1. DyAg₃Ga₂ [P6/mmm, hexagonal], same cell size and shape as DyCu₃Ga₂: PBEsol+SOC (remark: doubtful) DOS within ~0.2 eV of EF 1.296 states/eV per atom